Simulation summary

NiCu6Au5 (space group Cmmm) was studied in r²SCAN, where its closest Cu–Au contact distance equals 2.58 angstrom and its closest Ni–Cu contact distance equals 2.59 angstrom.

TaFeSi (space group P-62m) was studied in r²SCAN, where its Fe spin moment magnitude (with SOC) equals 2.08 Bohr magnetons.

Within r²SCAN, NaCd2GaS4 (space group I-42m) is found to have a shear modulus of 15.6 GPa, a Young modulus of 42.3 GPa, a Poisson ratio of 0.36, a density ρ of 3.82 g cm⁻³, a K of 48.5 GPa and an A^U of 2.1.

Within r2SCAN+rVV10, BaCaNiZn (space group R3m) is found to have an interband part of Im ε(ω) at a photon energy of 3 eV of 5.7 and an interband part of Im ε(ω) at a photon energy of 5 eV of 2.4.

Within r²SCAN, Pd6Au5Zn (space group Cmmm) is found to have a shear modulus of 36.4 GPa, a Young modulus of 102 GPa, a Poisson ratio of 0.40, a density ρ of 14.7 g cm⁻³, a K of 163 GPa and an A^U of 11.

Within r²SCAN, Hf9Mo4Ni (space group P63/mmc) is found to have a closest Hf–Ni contact distance of 2.57 angstrom, a dNN(Mo–Mo) of 2.69 angstrom and a closest Hf–Mo contact distance of 2.90 angstrom.

Within r²SCAN, Y2Ag3Ga (space group Pmm2) is found to have a zz component of the Ga electric-field-gradient tensor in its principal axis system of 10.2 ×10²¹ V/m², an electric field gradient asymmetry η at the gallium nucleus of 0.18, a Ga quadrupolar coupling magnitude of 42.4 MHz and a highest Ga NQR frequency of 21.3 MHz.

Within r²SCAN, SrAu5In (space group I-4m2) is found to have a ΔEf of -0.49 eV per atom.

bismuth tetratitanate (space group C2/m) was studied in r2SCAN shifted to the HSE06 gap, where its direct-transition absorption onset at α = 1 × 10⁴ cm⁻¹ equals 4.19 eV, its calculated absorption onset relative to the band gap equals 0.66 eV, its direct-transition absorption onset at α = 10 × 10⁴ cm⁻¹ equals 4.48 eV, its direct contribution to the absorption coefficient at 589 nm equals 0.00 per μm and its ideal PCE at 0.5 μm absorber thickness (direct transitions only) equals 0.0 %.

Within r²SCAN, SrAg2SiSe2S2 (space group C2) is found to have a mean net atomic charge of Ag from Bader analysis of 0.35 e, a mean net atomic charge of Sr from Bader analysis of 1.59 e, a mean net atomic charge of Si from Bader analysis of 2.47 e, a mean net atomic charge of Se from Bader analysis of -1.11 e and a mean net atomic charge of S from Bader analysis of -1.27 e.

Within r²SCAN, Y3Ag (space group Pnma) is found to have an average Bader volume of Y of 25.0 Å3 and an average Bader volume of Ag of 41.3 Å3.

Within r2SCAN+rVV10, Sc2TiTe4 (space group C2/m) is found to have an E_above_hull of 0.0 meV atom⁻¹, a cohesive energy of the solid of 4.61 eV per atom, a density ρ of 5.58 g cm⁻³ and a ΔHf (incl. SOC) of -1.260 eV per atom.